- alpha-germanium, (As(Ge) + As(Ge)) complex, at the measured lattice, charge 0: DFT-r2SCAN (remark: such values missed their lab check; one k-point can split like atoms by about 0.3 eV) initial-state chemical shift of the Ge 2p binding energy with respect to the defect-free host, averaged over 3 atoms located 2.7 Å from the center of the defect 0.05 eV, initial-state chemical shift of the Ge 2p binding energy with respect to the defect-free host, averaged over 3 atoms located 3.7 Å from the center of the defect 0.17 eV, initial-state chemical shift of the Ge 2p binding energy with respect to the defect-free host, averaged over 3 atoms located 4.4 Å from the center of the defect -0.11 eV, initial-state chemical shift of the Ge 2p binding energy with respect to the defect-free host, averaged over 2 atoms located 4.5 Å from the center of the defect 0.04 eV, initial-state chemical shift of the Ge 2p binding energy with respect to the defect-free host, averaged over 3 atoms located 5.0 Å from the center of the defect -0.01 eV